DFT results

EuZrO2S (No. 123) was studied in DFT-PBEsol, where its net spin moment equals 1.40 Bohr magnetons per atom.
Hf4TiGeSi2O16 (P-4m2) was studied in PET-OMat-S (machine-learned potential), where its Hill-averaged shear modulus G<sub>H</sub> equals 85.19 GPa, its VRH Young's modulus equals 224.9 GPa, its elastic tensor component C<sub>11</sub> equals 371.3 GPa, its elastic tensor component C<sub>12</sub> equals 81.13 GPa, its elastic tensor component C<sub>13</sub> equals 139.9 GPa and its elastic tensor component C<sub>33</sub> equals 428.5 GPa.